Simulation summary

Within MS-B86bl, neutral palladium on the magnesium site in Mg$_{2}$ScPd$_{3}$ in P4/mmm (24-atom supercell) is found to have a D(E) averaged from about 0.4 eV below to about 0.4 eV above E$_{F}$ of 0.427 states/eV per atom.
Fe8Al5ZnGe2 in I4mm (far pair) was studied in DFT (PBEsol) (remark: doubtful: it relaxed to a cell whose proportions differ from the given one's by over 8%), where its D(E) averaged from about 0.4 eV below to about 0.4 eV above E$_{F}$ equals 1.017 states/eV per atom, its spin polarization P close to the Fermi level equals -45.04 %, its total spin moment per cell equals 8.955 Bohr magnetons, its maximum local spin moment equals 1.072 Bohr magnetons and its defect pairing energy (negative when pairing is favourable) equals -0.076 eV.
Substitutional platinum on the titanium site in L12 TiPd$_{3}$ (substitution level 1/8) was studied in HSE12 (remark: doubtful: the average over energy may be far from the value at the Fermi level itself, and can even change the other way), where its D(E) averaged from about 0.4 eV below to about 0.4 eV above E$_{F}$ equals 0.198 states/eV per atom.
Neutral nitrogen in an interstitial position in Ca$_{3}$Pd$_{2}$ in P4/mbm (30-atom supercell) was studied in r2SCAN meta-GGA, where its D(E) averaged from about 0.4 eV below to about 0.4 eV above E$_{F}$ equals 0.373 states/eV per atom.